First-principles data

r2SCAN predicts that InN [P63mc] (wurtzite structure, in tension along [2-1-10], other stresses relaxed) has a lowest normal-mode frequency of a small supercell at tensile strain ε = 17.5% (centre-of-mass translations omitted, negative for an unstable mode) of 1.78 THz.
r2SCAN predicts that PtAl2 (platinum dialuminide) [No. 225] (CaF2 structure, [100] tensile test at a constant negative hydrostatic pressure of magnitude 2 GPa, other stresses relaxed, stress and strain zeroed at that pressure) (remark: past the first instability in r2SCAN) has a lowest normal-mode frequency of a small supercell at tensile strain ε = 10% (centre-of-mass translations omitted, negative for an unstable mode) of 1.05 THz, a lowest normal-mode frequency of a small supercell at tensile strain ε = 12.5% (centre-of-mass translations omitted, negative for an unstable mode) of -0.61 THz, a lowest normal-mode frequency of a small supercell at tensile strain ε = 20% (centre-of-mass translations omitted, negative for an unstable mode) of -1.80 THz, a lowest normal-mode frequency of a small supercell at tensile strain ε = 30% (centre-of-mass translations omitted, negative for an unstable mode) of -2.06 THz and a lowest normal-mode frequency of a small supercell at tensile strain ε = 45% (centre-of-mass translations omitted, negative for an unstable mode) of -5.02 THz.